HSE06 on r²SCAN+rVV10 geometries predicts that a free-standing (010) film of 6 cation layers cut from polar orthorhombic (Pca21) Hf0.5Zr0.5O2 (polar axis c, Hf and Zr in alternate planes, with 1 H2O taken up on each face per 27 Å² cell) (remark: not checked against measurements; sensitive to the arrangement of H; the k-mesh can miss a band edge) has an ionisation energy (mean of both faces) of 7.60 eV, an electron affinity (mean of both faces) of 1.96 eV and a theoretical band gap (counting any surface states) of 5.63 eV.

HSE06 on r²SCAN+rVV10 geometries gives a slab model of the orthorhombic Pca21 HfO2 (101) surface (free-standing, 8 cation layers) (polar axis along c, 1 H2O adsorbed on each surface and 1 H⁺ transferred from the positive to the negative surface per 36 Å² cell) (remark: not checked against measurements; sensitive to the arrangement of H; the k-mesh can miss a band edge) an ionisation energy (polarization's positive face) of 7.01 eV, an ionisation energy (polarization's negative face) of 7.24 eV, an electron affinity (polarization's positive face) of 1.35 eV, an electron affinity (polarization's negative face) of 1.59 eV and a theoretical band gap (counting any surface states) of 5.65 eV.

one-shot HSE06 on r²SCAN+rVV10 orbitals and geometries predicts that a freestanding (110)-oriented monoclinic ZrO2 (P21/c) thin film with a thickness of 8 cation layers (3 O replaced by NH on each surface per 39 Å² cell) (remark: this method missed its lab check; sensitive to the arrangement of H; the k-mesh can miss a band edge) has an ionisation energy (from the bulk band edge, mean of both faces) of 6.16 eV.

one-shot HSE06 on r²SCAN+rVV10 orbitals and geometries predicts that a free-standing (-111) film of 6 cation layers cut from monoclinic (P21/c) HfO2 (bare, doped with 2 Gd for Hf and 1 O vacancy per 44 Å² cell, dopants in the middle layers) (remark: not checked against measurements; the k-mesh can miss a band edge; 4f levels left out) has an ionisation energy (face with the higher vacuum level) of 7.61 eV, an ionisation energy (face with the lower vacuum level) of 7.04 eV, an electron affinity (face with the higher vacuum level) of 2.97 eV, an electron affinity (face with the lower vacuum level) of 2.40 eV and a theoretical band gap (counting any surface states) of 4.64 eV.